Crystal, Symmetry, System, Theory, mid-gap defect formation energy in the most favourable chemical-potential limit [eV]
orthorhombic Ag3TaTe3Se, "Cmc2_1, No. 36", point defect H_{i}, "the study of a defect (r2SCAN, against HSE06's band edges)", 1.86